Simulation summary

We ran r²SCAN on Pd$_{2}$CaGe in Cmcm, #63 and found that its CIE 1976 lightness is 78, its a* is 2, its CIELAB b* (+ yellow, − blue) is 7 and its colour coordinate C* (CIELAB) is 7. We ran r2SCAN+rVV10 on Cs2Pd2NpTe4 in C2/m and found that its mean energy of the filled neptunium 5f states measured from the Fermi level is -0.86 eV, its Te 5s electron count per atom (filled states) is 1.7, its mean energy of the filled tellurium 5s states measured from the Fermi level is -11.06 eV, its Te 5p electron count per atom (filled states) is 4.5 and its mean energy of the filled tellurium 5p states measured from the Fermi level is -2.53 eV.